DFT results

* Cu1 I1 Mn1 O6 in P4₂nm: r²SCAN mean local plus induced spin moment per Cu atom 0.87 Bohr magnetons, mean local plus induced spin moment per Mn atom 3.74 Bohr magnetons